tetragonal Y3TaPd12 (P4/mmm), neutral Pd monovacancy (site 3 of 5), 32-atom supercell, elemental reference states; PET-OMAD-S (machine-learned potential); energy of formation 1.80 eV